First-principles data

perovskite CaTiO3 with 1 In for Ti and 1 Nb for Ti in 8 formula units (lowest arrangement found, stress-free, space group P1) was studied in r2SCAN+rVV10 (remark: not checked against measurements), where its mean bond length of In equals 2.111 Å, its shortest bond of In equals 2.102 Å, its effective coordination number of In equals 6, its largest displacement of In from its ideal site equals 0.01 Å and its largest displacement of O from its ideal site equals 0.62 Å.